With r²SCAN, we obtain for the point defect Hf_Zr in Sc₃ZrSn₂ intermetallic (space group #115) (substitution level 1/4) a density of states within about 0.4 eV of the Fermi energy of 0.735 states/eV per atom.
Calculations on lead dioxide (space group #62) with r2SCAN+rVV10 yield a density of states within about 0.4 eV of the Fermi energy of 0.533 states/eV per atom.
Calculations on the (100) surface of SrScAs (space group P4/nmm) (10.6 Å film) with PET-OMAD-S (machine-learned potential) yield a surface energy σ of 0.77 J m⁻².
With SOGGA, we obtain for a (100) film of Zr4N5 (about 11 Å thick, with P for the outermost N) an electron work function of 4.30 eV.
With LDA, we obtain for the (110) surface of Ag₃CuAl₂ intermetallic (space group #99) (6.4 Å thick) a density of states within about 0.2 eV of the Fermi energy of 0.340 states/eV per atom.
Calculations on SrLa5Au6 (space group Cmmm) with SG4 (remark: doubtful: it includes the strain energy of another functional's geometry) yield a formation enthalpy of -0.68 eV atom⁻¹.
With r2SCAN+SOC, we obtain for the (100) surface of WMo intermetallic (space group #129) (4.4 Å thick) an electron work function of 4.53 eV.
Calculations on Lu₃Au₅ intermetallic (space group #189) with HSE yield a density of states within about 0.4 eV of the Fermi energy of 0.400 states/eV per atom.
With HISS, we obtain for the (100) surface of rhodium palladium arsenide (RhPdAs) (space group #129) (5.8 Å thick) a density of states within about 0.2 eV of the Fermi energy of 0.337 states/eV per atom.
With HSE03, we obtain for the (101) surface of Ba₃Mg₂ intermetallic (space group #123) (4.2 Å thick) a density of states within about 0.2 eV of the Fermi energy of 1.649 states/eV per atom.
With HSE03, we obtain for Ra2SrPtO6 (space group Fm-3m) a density of states within about 0.2 eV of the Fermi energy of 0.998 states/eV per atom.
With GGA-PBEsol, we obtain for N substituting for O (next to 2 La, 1 Lu and 1 Y) in La3Y2LuO9 (space group P3m1) (11.1% N) a net magnetic moment of the simulation cell (spin only) of 1 μ_B and a maximum site-projected spin moment of 0.690 μ_B.
Calculations on the (100) surface of strontium manganese silicide (SrMnSi) (space group #129) (3.9 Å thick) with PBEsol+SOC yield a net magnetic moment μ of 0.85 μB/atom.
With r2SCAN+rVV10, we obtain for the point defect Tiᵢ (q = 0) in titanium molybdenum telluride (TiMo₃Te₈) (space group #187) (36 atoms/cell) a maximum host-atom displacement of 1.915 Å.
With HSE, we obtain for the (112̄0) surface of lithium niobite (space group #160) (10.1 Å thick) a conduction band minimum below the vacuum level of 2.37 eV.
Calculations on the point defect Vac_V (q = 0) in VPd₉Zn₂ intermetallic (space group #123) (48 atoms/cell) with HSE yield a density of states within about 0.4 eV of the Fermi energy of 0.683 states/eV per atom.
Calculations on the point defect Li_Re (q = 0) in lithium rhenium oxide (Li₂ReO₃) (space group #167) (48-atom host supercell, chemical potentials taken from the elemental phases) with PET-OMat-S (machine-learned potential) yield a ΔEf of -3.92 eV.
With HSE12s, we obtain for CaScMg₄Cu₄ intermetallic (space group #2) a density of states within about 0.4 eV of the Fermi energy of 0.468 states/eV per atom.
Calculations on barium hafnium oxide (BaHf₂O₅) (space group #12) with r²SCAN yield an a-axis length of 18.24 Å, a b of 4.098 Å and a length of lattice vector c of 9.807 Å.
With r²SCAN, we obtain for Ti substituting for Y in delafossite YCuO2 (space group R-3m) (1 in 7) (remark: doubtful: the run may have ended in a false, metastable or unconverged electronic or spin state) a substitution energy E_sub of 2.61 eV.
With GGA-PBEsol, we obtain for the point defect Te_Se in MgZn₅S₅Se (space group #156) (substitution level 1/4) a substitution energy E_sub of 0.94 eV.
Calculations on Ta₃VPt₈Ni₄ intermetallic (space group #23) with r²SCAN yield a mean atomic volume of 14.3 A^3/atom.
Calculations on the point defect V_Zn (q = 0) (site 1 of 6) in magnesium cadmium zinc oxide (MgCdZn₆O₈) (space group #6) (32 atoms/cell) with r2SCAN+D3(BJ) yield a net magnetic moment of the simulation cell (spin only) of 1.995 μ_B and a maximum site-projected spin moment of 0.400 μ_B.
Calculations on the (11-20) surface of BaPbF6 (space group R-3) (7.4 Å film) with HSE yield a computed direct gap Eg,dir of 5.828 eV.
Calculations on the point defect Liᵢ (q = 0) in Li₂MnTeO₆ (space group #5) (30 atoms/cell) with vdW-DF-cx+U yield a net magnetic moment of the simulation cell (spin only) of 10 μ_B and a maximum site-projected spin moment of 3.499 μ_B.
Calculations on HfOsAs (space group P-62m) with GGA-PBEsol yield a mean atomic volume of 16.0 A^3/atom.
Calculations on the point defect P_S (site 2 of 2) in ZnIn₂S₂Se₂ (space group #1) (substitution level 1/10) with LDA yield a net magnetic moment of the simulation cell (spin only) of 1 μ_B and a maximum site-projected spin moment of 0.728 μ_B.
With r²SCAN, we obtain for the (100) surface of Ti₃Ru₄Al intermetallic (space group #139) (4.3 Å thick) an electron work function of 4.53 eV.
Calculations on the (101̄0) surface of Sc₂Fe₃Al intermetallic (space group #194) (12.9 Å thick) with PET-OMat-S (machine-learned potential) yield a surface energy σ of 1.82 J m⁻².
Calculations on the point defect Cd_Pb in L12 UPb₃ (substitution level 1/24) with GGA-PBEsol (remark: not the ground state) yield a mean dopant-site bond length (CN = 12) of 3.312 Å and a relative change in mean atomic volume of -0.582 %.
With r²SCAN, we obtain for calcium manganese rhodium phosphide (CaMnRhP₂) (space group #119) an a-axis length of 3.954 Å and a length of lattice vector c of 9.865 Å.
Calculations on MgGa₂Se₂Te₂ (space group #5) with GGA-PBEsol yield a formation enthalpy of -0.59 eV atom⁻¹.